| Crystal | Space group | System | Method | Result |
|---|---|---|---|---|
| ScPb2SbO6 | Imm2, No. 44 | - | GLLB-SC | hole eff. mass (directional harmonic avg.) 0.845 m_0 |
| WCrN | P4/nmm, No. 129 | -1% axial strain in the [110] direction | GGA-PBE | mean ε_trans 0.237 % |